Simulation summary

transition-state theory on r²SCAN+rVV10 run on non-crystalline Y2Si2O7, reaction Si-O + NH3 → Si-NH2 + H-O of one molecule with one Si-O bond, single typical site: bond length 1.67 Å, Si under attack with 4 O neighbors, departing O with 2 Si neighbors and a bond angle of 123° (remark: not checked against measurements; a learned potential made the glass; other bonds change too; the search is unsure in glasses with a metal; includes the molecule's move from another atom, where it may react more easily; rough, as the saddle's unstable mode wasn't resolved; no tunnelling or back reaction) finished: log10(k/s⁻¹) at 400 °C, with the molecule already next to the bond = 8.8, log10(k/s⁻¹) at 900 °C, with the molecule already next to the bond = 10.6
rev-vdW-DF2//r²SCAN+rVV10 run on (10-10)-oriented β-phase Si3N4, starting from a bare surface, with 6.0 adsorbed H per square nanometer, 1.32 nm² slab cell (remark: a rebuilt layer, which a real surface needn't reach) finished: ΔE_vac vs. the unmodified surface (referenced to the potential deep in the slab) = -1.05 eV
BEEF-vdW on rescaled rev-vdW-DF2 geometries run on phosphorus interstitial in the subsurface region of tetragonal WSi2(112) (Si-terminated), 1.2 P nm⁻², minimum-energy subsurface site no deeper than 2.15 Å (remark: the same calculation in rev-vdW-DF2 missed its lab check on pure metals; a host atom moved far off its site; metastable, as a structure with a displaced host atom lies over 1 eV lower) finished: energy of absorption per P atom from PH3 gas with release of 3/2 H2 gas (negative if exothermic) = 3.58 eV, energy relative to the P adatom = 4.61 eV
PBEsol + harmonic transition-state theory on rescaled r²SCAN geometries and vibrations run on tetragonal Al3Ti [I4/mmm], Br interstitial migration, resting configuration: Br substituting for Al, displaced Al atom pushed off its site, maximum-diffusivity direction within the (001) plane, P_Br2 = 1 bar, dilute solution assumed, no compound formed (remark: not checked against measurements; one saddle of the network is mostly a move of host atoms, with an assumed prefactor) finished: base-10 logarithm of the permeability in atoms per meter per second at 100 °C = -53.0, base-10 logarithm of the permeability in atoms per meter per second at 400 °C = -21.8, base-10 logarithm of the permeability in atoms per meter per second at 800 °C = -7.2
DFT (PBEsol) run on Re cluster with 3 atoms on a free-standing MoS2 single layer containing V_S at one in 16 top S sites, no reaction with the surface (remark: the same calculation in r2SCAN+rVV10 missed its lab check; rests on an intact structure that is metastable against reacting with the surface; the flat form isn't level) finished: energy of the non-flat (heaped or upright) geometry referenced to the flat-lying geometry = 0.36 eV
r²SCAN+rVV10 run on hydroxylated ZrO2(-111) (monoclinic) with 2.3 terminal OH, 2.3 bridging OH and 2.3 H2O per square nanometre, reaction O-H* + SiH3(NiPr2) → O-SiH3* + HNiPr2 (first ligand exchange), in-plane supercell area 1.33 nm² (remark: not checked against measurements) finished: reaction energy at the most stable site found, from separated reactants to separated products = -1.00 eV
DD-r²SCAN run on rhombohedral AlLaO3, Al-site Zn (Zn_{Al}), most stable configuration of each charge state (remark: rough, as the host's stress is far from linear; the supercell may bias an open shell's anisotropy; not checked against measurements) finished: formation energy shift per percent of tensile biaxial (001) strain, q = +1, at EF = EV = -196 meV/%, minimum ∂E_form/∂ε over orientations, uniaxial tension along [100] with lateral relaxation, charge state +1, Fermi level at Ev = -80 meV/%, strain coefficient of the formation energy (tension positive) for uniaxial loading along [100] with free lateral relaxation, most positive over orientations, charge +1, Fermi level at EV = -11 meV/%
ωB97M-V//r²SCAN+rVV10 run on α-AlF3(01-12) at its fivefold site, ligand transfer F* + SiBr4 → Br* + SiFBr3, which hands Br to a top Al atom (originally bonded to 5 F), 1.92 nm² cell (remark: not checked against measurements; the ligand ends on another atom) finished: reaction energy from the most strongly bound state found to the separated products = 1.09 eV
r²SCAN+rVV10 on r²SCAN geometries run on hydroxylated β-Ga2O3(010), with 5.8 terminal OH and 5.8 bridging OH per nm², recoil ejection of H from the surface, T = 0 K, cell area A = 1.37 nm², outward recoil ⊥ surface, outermost H bound to 1 surface O (remark: not checked against measurements) finished: vertical dissociation energy for removing a neutral hydrogen atom at fixed geometry = 5.40 eV
r²SCAN+rVV10 run on Ru(0001) with a (2×2) O adlayer at quarter-monolayer coverage in hcp hollows, band of the bend of CH bonded to two C and Ru (mixed with the skeletal bend at CH bonded to two C and Ru; the 4th highest in wavenumber of 5 such; 11 modes per cell) at the reacting site after the step RuCp2 → C10H9Ru* + H* (RuCp2 dissociates at a C-H bond of a ring), 1.0 nm² per periodic cell (remark: such values missed their lab check in r2SCAN+rVV10; the product may have lower forms) finished: intensity-weighted average harmonic wavenumber = 832 cm-1, harmonic wavenumber with deuterium substituted for hydrogen = 708 cm-1
r²SCAN+rVV10 run on bare, unpassivated (101) surface of the anatase polymorph of TiO2, C atom (bonded to H and 3 F) of intact adsorbed CHF3, coverage 0.86 × 10¹⁴ cm⁻² finished: bond length d(C-H) = 1.09 Å, shortest C–F bond length = 1.33 Å, maximum bond distance r_max(C–F) = 1.39 Å, height h above the top non-H atom of the adsorbate-free slab = 2.0 Å
TASK run on Sn on Ga's site near the interface of amorphous Al2O3 on β-Ga2O3(-201), 7.0 Å into the β-Ga2O3 from interface 1 (remark: one site in one model; shallow levels aren't counted) finished: stable charge across the gap of β-Ga2O3 = 1 e
HISS run on near-interface N_O in an a-Al2O3/a-InGaZn4O7 stack, 1.0 Å from interface 1 in a-InGaZn4O7, coordinated by 1 Al, 2 Ga and 1 Zn (remark: one site in one model; a metastable level in HSE06; includes a wider rearrangement of the stack; the same calculation in HSE06 missed its lab check) finished: Et − Ev (+3/+2), a-InGaZn4O7 = 1.34 eV, Et − Ev (+2/+1), a-InGaZn4O7 = 2.05 eV, Et − Ev (+2/0), a-InGaZn4O7 = 1.85 eV, Et − Ev (+1/0), a-InGaZn4O7 = 1.65 eV
RPBE//rev-vdW-DF2 run on decomposition of surface-bound HCOOH to surface-bound HCOO and H on Mo(110) with 5.3 coadsorbed I atoms per nm², slab cell with a surface area of 1.12 nm² (remark: not checked against measurements) finished: surface reaction energy ΔE, each adsorbate in its own cell = -1.28 eV
r²SCAN with semicore states run on amorphous In-Ga-Zn oxide (In:Ga:Zn = 3:1:1), O atom (bonded to 4 In at 2.09 to 2.28 Å), defect-free, quenched sample 5 (remark: such values missed their lab check; a learned potential made the glass) finished: oxygen-17 quadrupolar coupling C_Q = -1.32 MHz
r²SCAN+rVV10 on rev-vdW-DF2 geometries run on pristine Al(111), ordered monolayer of the thiol C4H10S (R-SH → RS* + ½ H2, R = butyl), surface density 4.15 molecules per nm², 2 in each cell (remark: not checked against measurements; a thicker slab binds a little more weakly) finished: SAM formation energy per molecule vs the unfunctionalized surface and gas-phase precursor (negative if exothermic) = -1.40 eV
DFT (PBEsol) run on hydroxylated monoclinic HfO2(-111), with 2.3 terminal OH and 2.3 bridging OH per nm², band of the symmetric Hf-O stretch of OH bonded to two Hf (mixed with the bend of OH bonded to two Hf; Hf-O stretch of OH bonded to two Hf; 2 modes per cell) at the reacting site after the step O-H* + HfCl4 → O-HfCl3* + HCl, 1.3 nm² cell (remark: not checked against measurements; the product may have lower forms; less sure, as it couples to atoms that were held) finished: infrared intensity per cell for polarization perpendicular to the surface = 31 km/mol
HSE06 hybrid DFT run on a Ga vacancy near the interface of HfO2 on GaN(0001), 6.1 Å into the GaN from interface 1, the Ga face, (0001), of GaN against HfO2, at a site bonded to 4 N (remark: one site in one model; not converged with the cell's size; an unsure charge correction; this method missed its lab check; includes rebonding) finished: ET,vert(-1→-2) − EV(GaN) = 2.40 eV, reorganization energy in the final charge state, q = -1 → -2 = 0.87 eV, ET,vert(-2→-1) − EV(GaN) = 0.52 eV, reorganization energy in the final charge state, q = -2 → -1 = 1.01 eV, mass-weighted distortion ΔQ (-1/-2) = 15.0 amu^½ Å
B3LYP-D4/C-PCM with 12 explicit outer waters run on aqueous [Hf(C3H2O4)2(OH)(H2O)2]⁻, pentagonal bipyramidal, singlet, ligand bound by 4 carboxyl O; ligand, in any protonation state: malonate finished: average Hf–O(carboxyl) bond length = 2.150 Å, mean Hf–OH bond distance = 2.028 Å, average Hf–Ow bond distance = 2.264 Å, number of H-bonds donated by the solute to the outer waters = 4, number of hydrogen bonds accepted from outer-sphere water molecules = 9
rev-vdW-DF2 run on CF2 on the unpassivated, W-terminated (0001) surface of WC, coverage 1.14 per nm², reacted: split into CF (on W) and F (on W), 1 C-F bond opened (remark: the same calculation in r2SCAN+rVV10 missed its lab check; other products may be lower) finished: ΔE_ads, reactive, from the gas phase (exothermic < 0) = -5.06 eV
B3LYP-D4/C-PCM run on first intermediate in the aqueous cleavage of the B-O bond of BF2-OSi(OH)3 (a cluster model of borosilicate glass) by OH⁻ with N(CH3)4⁺, 3 further explicit waters, etchant at 1 mol/L, its parts already together, associative path; at this point: adduct finished: B–O(leaving group) distance = 1.435 Å
HSE06 ΔSCF on r²SCAN geometries run on a-InGaZnO (In:Ga:Zn = 4:1:1), Zn atom (neighbours O at 1.91, 1.94, 1.96 and 2.08 Å; nearest metal In at 3.00 Å), non-defective cell, melt-quench realization 5 (remark: not checked against measurements; a learned potential made the glass) finished: Zn 2p core-level binding energy shift relative to the Zn average in the defect-free film = 0.09 eV
r²SCAN molecular dynamics run on non-crystalline SiO2 with F, in reconstructed form, recoil ejection of SiF from the surface, 23.14 eV recoil of SiF as a whole along the outward surface normal, 3 Si-O bonds to the surface, Si 1.22 Å below the highest atom, 1.45 nm² cell, 0 K, single trajectory, departing fragment = kicked atoms plus any ligands still attached, minus any atoms that broke away (remark: a learned potential made the glass) finished: perpendicular kinetic energy of the ejecting fragment, t = 72.21 fs = 0.62 eV, perpendicular kinetic energy of the ejecting fragment, t = 102.9 fs = 0.47 eV, perpendicular kinetic energy of the ejecting fragment, t = 136.59 fs = 0.41 eV
r²SCAN on HSE06 geometries run on α-Al2O3 [R-3c], Cl-Ca pair (Cl_{O}–Ca_{Al}), charge +1, spin 1/2, about C1 symmetry, nucleus: O with 4 Al at 1.87 to 2.22 Å and 1 O at 2.09 Å, with the most spin finished: ¹⁷O quadrupole coupling constant = -7.73 MHz, integrated spin magnetization in the atom's Voronoi volume = 0.478 electrons